Calculated properties

According to GGA-PBEsol, an arsenic-on-sulfur substitution (AsS) (site 1 of 2) in orthorhombic ScUS₃ (space group Cmcm) (with 5.56% arsenic) has an average DOS within approximately ±0.4 eV of the Fermi level of 1.290 states/eV per atom, a spin polarisation of the electronic states near the Fermi level of 81.88 %, a net spin magnetisation per cell of 14.04 Bohr magnetons and a largest atomic spin magnetic moment of 2.010 Bohr magnetons.